compound	system	theory	remark	result
gaseous TaCl5(NMe3)	name: pentachloro(trimethylamine)tantalum	ωB97M-V//ωB97X-D3(BJ)	not checked against measurements	vertical IP 10.55 eV; adiabatic ionisation energy (cation relaxes to weakly associated fragments) 8.44 eV; VEA 2.13 eV; adiabatic electron affinity EA_ad 2.47 eV; vertical detachment energy (VDE) of the anion 2.73 eV
amorphous Al2O3 with 7.2 OH per 100 Å² of surface	MoO2Cl2 adsorbed on a full inhibitor layer of hexamethyldisilazane (bound by SiMe3(NHSiMe3) + H* → SiC3H9* + SiC3H11N; 2.7 per nm²), A = 1.11 nm² per cell	r2SCAN+rVV10	not checked against measurements; one patch of a glass that a learned potential made; the slab has a lower form	molecular adsorption energy (negative if bound) -0.61 eV